Calculated properties

At the HSE06 level, the (11-20) surface of trigonal CaCl6CsSb (P312) (d_slab = 14.0 Å) shows a surface energy of 0.15 J/m2.
At the r2SCAN level, the (10-10) surface of hexagonal CaInPt2 (P63/mmc) (d_slab = 3.9 Å) shows a surface energy of 1.31 J/m2.
According to TM, the (11-20) surface of trigonal ordered Cd0.75Hg0.25Te (P3m1) (d_slab = 11.5 Å) (remark: doubtful: it includes the strain energy of another functional's geometry) has a surface energy of 0.22 J/m2.
At the HSE06 level, the (100) surface of triclinic Sb2Zn3 (P-1) (d_slab = 4.2 Å) (remark: doubtful: it includes the strain energy of another functional's geometry) shows a surface energy of 0.30 J/m2.
At the r2SCAN level, the (100) surface of tetragonal AlAu3Pd4 (I4/mmm) (d_slab = 6.1 Å) shows a surface energy of 1.41 J/m2.
According to r2SCAN, the (11-20) surface of trigonal Pt2RhRu5 (P3m1) (d_slab = 6.8 Å) has a surface energy of 3.01 J/m2.
At the LDA level, the (11-20) surface of trigonal B2GaP2Sb (P3m1) (d_slab = 5.4 Å) (remark: doubtful: it includes the strain energy of another functional's geometry) shows a surface energy of 1.04 J/m2.
According to r2SCAN, the (100) surface of Mg2AgAlS4 (I-42m) (8.5 Å film) has a surface energy of 0.96 J/m2.
At the HSE06 level, the (010) surface of monoclinic Pd5Se4 (P21/c) (d_slab = 4.6 Å) (remark: doubtful: it includes the strain energy of another functional's geometry) shows a surface energy of 0.69 J/m2.
At the PET-OMat-S (machine-learned potential) level, the (11-20) surface of rhombohedral Br2CaHg (R-3m) (d_slab = 8.3 Å) shows a surface energy of 0.16 J/m2.
At the PBEsol level, the (110) surface of tetragonal GaMgNi2 (P4/mmm) (d_slab = 6.2 Å) shows a surface energy of 1.39 J/m2.
According to vdW-DF2, the (010) surface of monoclinic AgCaGe2 (P21/m) (d_slab = 6.4 Å) (remark: doubtful: it includes the strain energy of another functional's geometry) has a surface energy of 0.53 J/m2.